HSE06 on r2SCAN+rVV10 geometries predicts that the 180° (010) wall between ferroelectric domains of Pca21 orthorhombic Hf0.5Zr0.5O2 (with the tetragonal pattern reversed and the polar layers in register, which is locally Pbca, cations ordered in planes that alternate along c, at +1% biaxial strain across the polar axis) (remark: not checked against measurements) has a domain wall energy per unit area of 14.9 mJ/m² and a barrier to translate the whole wall by one step with each O remaining in its original cation tetrahedron of 546.8 mJ/m². PBEsol gives the 180° domain wall on (21-30) in wurtzite ZnS (an IDB* with a kink every 2½ cells, whose step moves those kinks, at +2% biaxial strain across the polar axis) (remark: not checked against measurements) a domain wall energy per unit area of 149.7 mJ/m², a domain-wall migration barrier per unit area of 79.4 mJ/m² and a polarization difference across the domain wall of 122.8 μC/cm2. LDA on r2SCAN+rVV10 geometries gives the 180° domain wall on (11-20) in R3c LiTaO3 (the Y wall, at -2% biaxial strain across the polar axis) (remark: not checked against measurements) a domain wall energy per unit area of 76.4 mJ/m² and a domain-wall migration barrier per unit area of 44.8 mJ/m². HSE06 on r2SCAN+rVV10 geometries gives the 180° (010) wall between ferroelectric domains of Pca21 orthorhombic Zr0.75Hf0.25O2 (with the tetragonal pattern reversed and the polar layers in register, which is locally Pbca, cations ordered with one Hf in each 12-atom cell) (remark: not checked against measurements) a domain wall energy per unit area of -5.2 mJ/m² and a coherent wall-motion barrier per step with O passing through the cation plane of 242.8 mJ/m².